formula & case & theory & work function φ [eV] \\
\hline
PtSr$_2$I & (010) slab, slab thickness of about 9 Å, indexed in the ordered cell, I atoms nearest the surface replaced with Cl & SOGGA & 2.3 \\